First-principles data

Formula; Case; Functional; Remark; Bond distance R(C–O) [Å]; min. C-W bond length (to surface) [Å]; d_max(C–W) to the surface [Å]; z coordinate relative to the highest non-hydrogen atom of the slab without adsorbate [Å]
bare W(110); "C atom (in CO; bonded to O, and to 4 W of the surface) of the adsorbed product of the step Co(C5H5)(CO)* → Co(C5H5)* + CO* (earlier: CoCp(CO)2 dissociates at its bond to CO), coverage 0.88 per nm²"; r2SCAN+rVV10; the product may have lower forms; 1.26; 1.98; 2.69; 1.5